* hexagonal CaNi3CuB (P6/mmm), Zn-for-Cu substitution, 1-in-6 replacement: HSE density of electronic states g(E) within roughly 0.4 eV on either side of the Fermi level 0.256 states/eV per atom
* tetragonal YbRhIn5 (P4/mmm): GGA-PBEsol (remark: doubtful) density of electronic states g(E) within roughly 0.4 eV on either side of the Fermi level 1.351 states/eV per atom
* Cr3Ir (Pm-3n): GGA-PBEsol density of electronic states g(E) within roughly 0.4 eV on either side of the Fermi level 1.360 states/eV per atom
* PbSnTe2 (Pmma), neutral Sn-on-Pb antisite, 32-atom cell: rMS-RPBEl density of electronic states g(E) within roughly 0.4 eV on either side of the Fermi level 0.186 states/eV per atom
* IrPd3Al4 (R3), Pt substituting for Ir, 1 in 4: MS-PBEl density of electronic states g(E) within roughly 0.4 eV on either side of the Fermi level 0.358 states/eV per atom
* tetragonal DyNi2P2 (I4/mmm): HSE density of electronic states g(E) within roughly 0.4 eV on either side of the Fermi level 0.238 states/eV per atom, spin polarization around the Fermi energy 1.31 %, largest single-site spin moment (m_max) 5.032 μ_B
* cubic CaYAuSn (F-43m), Zr-for-Ca substitution, with 12.5% zirconium: HSE03 density of electronic states g(E) within roughly 0.4 eV on either side of the Fermi level 0.386 states/eV per atom
* hexagonal SrCaNi4Sn2 (P-6m2), neutral Sr vacancy defect, 32 atoms/cell: HSE density of electronic states g(E) within roughly 0.4 eV on either side of the Fermi level 0.482 states/eV per atom
* tetragonal ordered Sr0.25Ca0.75Pd (P4/mmm): r²SCAN density of electronic states g(E) within roughly 0.4 eV on either side of the Fermi level 0.349 states/eV per atom
* tetragonal BaSrRu2O6 (I-42m): optB88-vdW density of electronic states g(E) within roughly 0.4 eV on either side of the Fermi level 0.634 states/eV per atom, spin polarization around the Fermi energy -5.21 %, largest single-site spin moment (m_max) 0.963 μ_B
* BiSbAs2 (R3m), Mg substituting for Sb, 1 in 7: HSE06+D3(BJ) density of electronic states g(E) within roughly 0.4 eV on either side of the Fermi level 0.134 states/eV per atom
* monoclinic LaPd6Cu6 (C2/m), neutral Cu vacancy defect (site 2 of 2), 26 atoms/cell: HSE12s density of electronic states g(E) within roughly 0.4 eV on either side of the Fermi level 0.219 states/eV per atom
* trigonal Co3Ag4Cu5 (P3m1): r²SCAN density of electronic states g(E) within roughly 0.4 eV on either side of the Fermi level 0.465 states/eV per atom, spin polarization around the Fermi energy -43.75 %, largest single-site spin moment (m_max) 2.061 μ_B
* MnPt7Ge2Bi2 (I4/mmm), neutral Mn-on-Ge antisite, 24-atom cell: BEEF-vdW density of electronic states g(E) within roughly 0.4 eV on either side of the Fermi level 0.566 states/eV per atom, spin polarization around the Fermi energy 10.44 %, total spin magnetic moment of the cell 12.45 μ_B, largest single-site spin moment (m_max) 4.019 μ_B
* triclinic HfSeTe (P1): HSE06+D3(BJ) density of electronic states g(E) within roughly 0.4 eV on either side of the Fermi level 0.073 states/eV per atom
* Ti3N (R-3c), Sn substituting for Ti, 1 in 24: HSE density of electronic states g(E) within roughly 0.4 eV on either side of the Fermi level 0.436 states/eV per atom